Calculated properties

We ran rev-vdW-DF2 on MoO$_2$ adsorbed on the Mo(321) surface (remark: this method missed its lab check) and found that its adsorption energy (negative values indicate binding) is -7.70 eV and its formation energy referenced to solid Mo and gas-phase H$_2$O and H$_2$ is -3.42 eV.
We ran RPBE//rev-vdW-DF2 on SiCl$_3$OCH(CH$_2$N(CH$_3$)$_2$)(CH$_3$) adsorbed on Ni/Si-terminated NiSi(111) (remark: the same calculation in rev-vdW-DF2 missed its lab check) and found that its adsorption energy (negative values indicate binding) is 0.13 eV and its formation energy (against CH4(g), NH3(g), H2O(g), SiH4(g), HCl(g) and H2(g)) is 3.13 eV.